First-principles data

Formula  Symmetry  Method  net magnetization [Bohr magnetons per atom]
Pb1 Te2  I4/mcm, tetragonal  r2SCAN+rVV10  0.00
N5 Sc1 Ti4  R-3m, rhombohedral  DFT-r2SCAN  0.00